Calculated properties

* clean Si(001)-2×1, reaction SiH2Cl2(g) → SiHCl2* + H* (dissociative adsorption) at the two atoms of one dimer (bare Ge and bare Ge), 2.36 nm² cell: transition-state theory on HSE06-D3(BJ)//r2SCAN+rVV10 (remark: r2SCAN+rVV10 missed its lab check on barriers) lg(r/s⁻¹) per free surface site, gas → TS, 1 Torr, 400 °C 0.8, lg(r/s⁻¹) per free surface site, gas → TS, 1 Torr, 600 °C 0.9, lg(r/s⁻¹) per free surface site, gas → TS, 1 Torr, 800 °C 1.1, lg(r/s⁻¹) per free surface site, gas → TS, 1 Torr, 1000 °C 1.2, log10 of the rate constant in s⁻¹ from the adsorbed state at 400 °C 7.8, log10 of the rate constant in s⁻¹ from the adsorbed state at 600 °C 8.7
* H-terminated Si(110) (one H per surface Si atom), etch step (*Si)(*SiH)2SiCl + HCl(g) → (*Si)(*SiH)SiCl2 + *SiH2 (HCl breaking the Si-Si chain bond), computational cell spanning 1.25 nm² in the surface plane: transition-state theory on RPBE//r2SCAN+rVV10 (remark: r2SCAN+rVV10 missed its lab check on barriers) common logarithm of the rate in s⁻¹ per empty site for crossing the barrier from the gas at 1 Torr and 25 °C -35.1, common logarithm of the rate in s⁻¹ per empty site for crossing the barrier from the gas at 1 Torr and 250 °C -18.7, common logarithm of the rate in s⁻¹ per empty site for crossing the barrier from the gas at 1 Torr and 600 °C -9.8
* β-Si3N4(0001) terminated with 6.0 NH2 and 6.0 NH groups per nm², reaction N-H* + SiI4 → N-SiI3* + HI (first ligand exchange), cell cross-section 1.50 nm² parallel to the surface: transition-state theory on rev-vdW-DF2//r2SCAN+rVV10 (remark: r2SCAN+rVV10 missed its lab check on barriers; a lower path may exist) lg(r/s⁻¹) per free surface site, gas → TS, 1 Torr, 100 °C -9.4, lg(r/s⁻¹) per free surface site, gas → TS, 1 Torr, 200 °C -7.6, lg(r/s⁻¹) per free surface site, gas → TS, 1 Torr, 300 °C -6.4, lg(r/s⁻¹) per free surface site, gas → TS, 1 Torr, 400 °C -5.6, log10 of the rate constant in s⁻¹ from the adsorbed state at 100 °C -1.9, log10 of the rate constant in s⁻¹ from the adsorbed state at 200 °C 0.9
* 4H-SiC (0001) surface with the remaining sites H-covered, reaction CH3Cl(g) → CH3* + Cl* (dissociative adsorption) at two neighbouring top atoms (bare Si and bare Si), cell cross-section 0.98 nm² parallel to the surface: transition-state theory on HSE06-D3(BJ)//r2SCAN+rVV10 (remark: r2SCAN+rVV10 missed its lab check on barriers; a spin crossing wasn't calculated; its electronic state is in doubt) lg(r/s⁻¹) per free surface site, gas → TS, 1 Torr, 1100 °C 4.0, lg(r/s⁻¹) per free surface site, gas → TS, 1 Torr, 1350 °C 4.1, lg(r/s⁻¹) per free surface site, gas → TS, 1 Torr, 1600 °C 4.2
* bare GaAs (001) face with the α variant of the centered 4×4 reconstruction, reaction CBr4(g) → CBr3* + Br* (dissociative adsorption; CBr3 goes to the As atom and Br to the Ga atom) at the two atoms of one dimer (bare Ga and bare As), dimer located midway along its block, lateral cell area 1.28 nm²: transition-state theory on r2SCAN+rVV10 (remark: this method missed its lab check on barriers) lg(r/s⁻¹) per free surface site, gas → TS, 1 Torr, 550 °C 4.2, lg(r/s⁻¹) per free surface site, gas → TS, 1 Torr, 700 °C 3.9, log10 of the rate constant in s⁻¹ from the adsorbed state at 400 °C 10.5, log10 of the rate constant in s⁻¹ from the adsorbed state at 550 °C 10.9, log10 of the rate constant in s⁻¹ from the adsorbed state at 700 °C 11.2
* hydroxylated α-quartz SiO2(0001) (9.7 geminal silanols/nm²), etch step (*O)2SiCl2 + Cl2(g) → (*O)SiCl3 + *OCl (Cl2 breaking the Si-O back bond), computational cell spanning 1.44 nm² in the surface plane: transition-state theory on HSE06-D3(BJ)//r2SCAN+rVV10 (remark: r2SCAN+rVV10 missed its lab check on barriers; a lower path may exist) common logarithm of the rate in s⁻¹ per empty site for crossing the barrier from the gas at 1 Torr and 25 °C -43.3, common logarithm of the rate in s⁻¹ per empty site for crossing the barrier from the gas at 1 Torr and 250 °C -24.0, common logarithm of the rate in s⁻¹ per empty site for crossing the barrier from the gas at 1 Torr and 600 °C -13.5, log10 of the rate constant in s⁻¹ for reaction from the adsorbed state at 25 °C -37.5, log10 of the rate constant in s⁻¹ for reaction from the adsorbed state at 250 °C -16.6, log10 of the rate constant in s⁻¹ for reaction from the adsorbed state at 600 °C -5.5
* fluorinated monoclinic ZrO2(-111), with 18.0 F per nm², ligand transfer F* + SiCl4 → Cl* + SiFCl3, which hands Cl to a top Zr atom (originally bonded to 5 F and 3 O), 1.33 nm² cell: transition-state theory on ωB97M-V//r2SCAN+rVV10 (remark: r2SCAN+rVV10 missed its lab check on barriers; a higher saddle may lie on the way; the starting site has a lower form; the surface is metastable, as it has a lower form) log10 of the pseudo-first-order rate constant in s⁻¹ per free site, from the gas at 1 Torr and 150 °C -4.3, log10 of the pseudo-first-order rate constant in s⁻¹ per free site, from the gas at 1 Torr and 250 °C -3.4, log10 of the pseudo-first-order rate constant in s⁻¹ per free site, from the gas at 1 Torr and 350 °C -2.7, log10 of the rate constant (s⁻¹) from the adsorbed state at 150 °C 1.3, log10 of the rate constant (s⁻¹) from the adsorbed state at 250 °C 3.2, log10 of the rate constant (s⁻¹) from the adsorbed state at 350 °C 4.5
* bare GaN(10-10) slab, etch step CH2F2(g) → CH2F (on 1 N) + F (on 1 Ga) (CH2F2 breaking its C-F bond), computational cell spanning 0.99 nm² in the surface plane: transition-state theory on rev-vdW-DF2//r2SCAN+rVV10 (remark: not checked against measurements) common logarithm of the rate in s⁻¹ per empty site for crossing the barrier from the gas at 1 Torr and 25 °C -10.4, common logarithm of the rate in s⁻¹ per empty site for crossing the barrier from the gas at 1 Torr and 250 °C -5.0, common logarithm of the rate in s⁻¹ per empty site for crossing the barrier from the gas at 1 Torr and 600 °C -2.0, log10 of the rate constant in s⁻¹ for reaction from the adsorbed state at 25 °C -7.3, log10 of the rate constant in s⁻¹ for reaction from the adsorbed state at 250 °C 1.4, log10 of the rate constant in s⁻¹ for reaction from the adsorbed state at 600 °C 6.1
* H-terminated Ge(110) (one H per surface Ge atom), etch step (*Ge)(*GeH)2GeH + HCl(g) → (*Ge)(*GeH)GeHCl + *GeH2 (HCl breaking the Ge-Ge chain bond), computational cell spanning 1.36 nm² in the surface plane: transition-state theory on rev-vdW-DF2//r2SCAN+rVV10 (remark: r2SCAN+rVV10 missed its lab check on barriers) common logarithm of the rate in s⁻¹ per empty site for crossing the barrier from the gas at 1 Torr and 25 °C -23.7, common logarithm of the rate in s⁻¹ per empty site for crossing the barrier from the gas at 1 Torr and 250 °C -12.0, common logarithm of the rate in s⁻¹ per empty site for crossing the barrier from the gas at 1 Torr and 600 °C -5.7, log10 of the rate constant in s⁻¹ for reaction from the adsorbed state at 25 °C -16.9
* anatase TiO2(001) ALD starting surface with 4.7 terminal hydroxyls (OH) per nm², reaction OH* + EtSH → SEt* + H2O (surface group's replacement), cell cross-section 1.28 nm² parallel to the surface: transition-state theory on HSE06-D3(BJ)//r2SCAN+rVV10 (remark: not checked against measurements; the barrier may be largely the molecule's release from another site; the products lie above the transition state) lg(r/s⁻¹) per free surface site, gas → TS, 1 Torr, 100 °C -2.1, lg(r/s⁻¹) per free surface site, gas → TS, 1 Torr, 200 °C -1.4, lg(r/s⁻¹) per free surface site, gas → TS, 1 Torr, 300 °C -1.0, lg(r/s⁻¹) per free surface site, gas → TS, 1 Torr, 400 °C -0.7, log10 of the rate constant in s⁻¹ from the adsorbed state at 100 °C 0.8, log10 of the rate constant in s⁻¹ from the adsorbed state at 200 °C 3.3
* amorphous Al2O3 surface with an F coverage of 7.2 nm⁻², ligand transfer F* + SiCl2(CH3)2 → Cl* + SiFCl(CH3)2, which hands Cl to a top Al atom (originally bonded to 2 O and 2 F), simulation cell with a 1.11 nm² cross-section parallel to the surface: transition-state theory on HSE06-D3(BJ)//r2SCAN+rVV10 (remark: r2SCAN+rVV10 missed its lab check on barriers; one patch of a glass that a learned potential made; the barrier may be largely the molecule's release from another site; the surface is metastable, as it has a lower form) log10 of the pseudo-first-order rate constant in s⁻¹ per free site, from the gas at 1 Torr and 150 °C -0.9, log10 of the pseudo-first-order rate constant in s⁻¹ per free site, from the gas at 1 Torr and 250 °C -0.8, log10 of the pseudo-first-order rate constant in s⁻¹ per free site, from the gas at 1 Torr and 350 °C -0.6, log10 of the rate constant (s⁻¹) from the adsorbed state at 150 °C 1.6, log10 of the rate constant (s⁻¹) from the adsorbed state at 250 °C 3.5, log10 of the rate constant (s⁻¹) from the adsorbed state at 350 °C 4.9
* clean Ag(111), etch step NF3(g) → F (on 3 Ag) + NF2 (near the surface, with no covalent bond to it) (NF3 breaking its N-F bond), simulation cell with a 1.15 nm² cross-section parallel to the surface: transition-state theory on rev-vdW-DF2//r2SCAN+rVV10 (remark: not checked against measurements; a structure isn't fully relaxed; the path was followed in a higher electronic state) log10 of the pseudo-first-order rate constant in s⁻¹ per free site, from the gas at 1 Torr and 25 °C 2.2, log10 of the pseudo-first-order rate constant in s⁻¹ per free site, from the gas at 1 Torr and 250 °C 2.8, log10 of the pseudo-first-order rate constant in s⁻¹ per free site, from the gas at 1 Torr and 600 °C 3.3, log10 of the rate constant (s⁻¹) from the adsorbed state at 25 °C 10.9